Simulation summary

Within PBEsol, a (10-10) slab of LiIrF6 in R-3, No. 148 (4.5 Å film) is found to have a density of states within about 0.2 eV of the Fermi level of 0.776 states/eV per atom, a spin polarisation near the Fermi level of -99.99 % and a largest spin moment on one atom of 0.985 μB. The (010) surface of CuInSTe in Cc (4.1 Å film) was studied in PET-MAD-S 1.6 (machine-learned potential), where its surface energy equals 0.33 J/m². ZrNiSi in Imm2 was studied in TM, where its density of states within about 0.4 eV of the Fermi level equals 0.580 states/eV per atom. Ca2C3 in Pnnm, No. 58 was studied in GLLB-SC, where its hole mass (harmonic mean over directions) equals 1.457 m_e. Zn substituting for Ga in InGaSn2 in P4/mmm (1 in 8) was studied in HSE06 (remark: doubtful: the cells may differ in a second way, such as a distortion that only some of them made, so their differences needn't come from the stated change), where its density of states within about 0.4 eV of the Fermi level equals 0.431 states/eV per atom. Within r2SCAN, a Ni atom occupying a Co lattice site (site 1 of 3) in Co6Pd in R-3m, No. 166 (16.7% Ni) is found to have a lattice constant a of 2.538 Å, a lattice constant c of 43.16 Å, a mean distance from the doped site to its 12 nearest neighbours of 2.507 Å and a change in volume per atom of -0.550 %. A (100) slab of ordered AgCl0.5Br0.5 in Fmm2, No. 42 (16.8 Å film) was studied in r2SCAN, where its surface energy equals 0.11 J/m². Within PET-MAD-S 1.6 (machine-learned potential), the neutral Ca vacancy in Ca2YAu3 in Cmmm, No. 65 (24-atom cell, from the pure elements) is found to have a formation energy of 1.44 eV. Within LDA, a Mg atom occupying a Se lattice site (site 3 of 3) in HfSe3 in P2_1/m, No. 11 (1 in 24) (remark: doubtful: it includes the strain energy of another functional's geometry) is found to have a substitution energy of 1.17 eV. Within mBEEF, a (10-10) slab of PdAgSn2 in P-3m1, No. 164 (10.8 Å film) is found to have a density of states within about 0.2 eV of the Fermi level of 0.537 states/eV per atom. Within HSEsol+SOC, a (11-20) slab of ZnInAsTe in R3m, No. 160 (4.3 Å film) is found to have an electron affinity of 3.33 eV. Within B3PW91, a neutral Al-on-Se antisite (site 3 of 8) in InGa2AlSe4 in P3m1, No. 156 (48-atom cell) (remark: doubtful: the k-mesh, or the interpolation on it, may be too coarse) is found to have a calculated widest gap near the Fermi level of 0.426 eV, a net spin moment of the cell of 0.000 μB and a largest spin moment on one atom of 0.000 μB. Within PBEsol+SOC, the (010) surface of Na3HoCl6 in P21/c (7.2 Å film) is found to have an electron affinity of 5.78 eV. A (010) slab of AgTlS in Pnma, No. 62 (8.7 Å film) was studied in PBEsol, where its mean distance to the nearest neighbour equals 2.585 Å, its distance between the film's outermost nuclei equals 6.815 Å and its shortest distance between two atoms equals 2.333 Å. Within BEEF-vdW, a (110) slab of YZr4Ru5 in P4/mmm, No. 123 (6.9 Å film) is found to have a density of states within about 0.2 eV of the Fermi level of 1.033 states/eV per atom. Within HSE06, Sb substituting for Se in Cu2ZnSnSe4 in I-42m (1 in 16) (remark: doubtful: it includes the strain energy of another functional's geometry) is found to have a substitution energy of 1.74 eV. Within r²SCAN+rVV10, TiCo3 in P6_3/mmc, No. 194 (remark: doubtful) is found to have a calculated band gap of 0.00 eV. A (001) slab of HfCoSi in Pnma, No. 62 (14.0 Å film) was studied in HSE06, where its density of states within about 0.2 eV of the Fermi level equals 0.517 states/eV per atom. Within SG4, the (010) surface of Zr2IrP in P21/m (7.6 Å film) is found to have a calculated band gap of 0.00 eV. Within HSE06, Sb substituting for Fe in Fe2O3 in R-3c (1 in 16) is found to have a net spin moment of the cell of 73 μB and a largest spin moment on one atom of 4.152 μB. Mn3Al in Pm-3m, No. 221 was studied in PBEsol, where its volume equals 11.6 Å³ per atom. Within PBEsol, a Sb atom occupying a S lattice site in chalcopyrite CuGaS2 in I-42d, No. 122 (1 in 16) is found to have a substitution energy of 2.15 eV. Within r²SCAN+D3(BJ)-ATM, a Sb atom occupying a Si lattice site in orthorhombic Bi2SiO5 in Cmc2_1, No. 36 (1 in 4) is found to have a net spin moment of the cell of 1 μB and a largest spin moment on one atom of 0.187 μB. Within r2SCAN, a (10-11) slab of PdAu2 in R-3m, No. 166 (13.5 Å film) is found to have a work function of 5.09 eV. Within rev-vdW-DF2, a 2D form of ordered Hf0.5Zr0.5S2 in C2/m, No. 12 (1 layer) is found to have an electron affinity of 5.42 eV. A (11-20) slab of YScCTe in P6_3mc, No. 186 (3.7 Å film) was studied in PBEsol, where its electron affinity equals 2.69 eV. Within HSE06, a neutral In self-interstitial in NiIn2SnO6 in R3, No. 146 (40-atom cell) (remark: doubtful: the moment doesn't fit the electron count, so bands are partly filled on this k-mesh) is found to have a calculated widest gap near the Fermi level of 0.555 eV, a calculated gap between filled and empty levels of 0.000 eV, a net spin moment of the cell of 6.75 μB and a largest spin moment on one atom of 1.717 μB. Cd2Zn6S5Se3 in P3m1, No. 156 was studied in HSE06, where its calculated widest gap near the Fermi level equals 1.869 eV and its calculated gap between filled and empty levels equals 1.869 eV. Within HSE06+D3(BJ), a Pb atom occupying a Cu lattice site in CuAu-ordered CuAlSe2 (1 in 8) (remark: doubtful: it includes the strain energy of another functional's geometry) is found to have a substitution energy of 2.74 eV. La18Ir3Co2Ni in P-1, No. 2 was studied in HSE06, where its calculated band gap equals 0.00 eV. Within DD-r²SCANH, ordered Mg0.5Cd0.5Te in R3m, No. 160 is found to have a calculated widest gap near the Fermi level of 2.594 eV and a calculated gap between filled and empty levels of 2.594 eV. Within r²SCAN+D3(BJ)-ATM, a Bi atom occupying a Hf lattice site in HfO2 in P4_2/nmc, No. 137 (1 in 16) is found to have a substitution energy of 8.90 eV.